Simulation summary

| formula | symmetry | functional | net magnetic moment [μB/atom] |
|---|---|---|---|
| Sr2MnOS3 | P21, monoclinic | r2SCAN | 0.00 |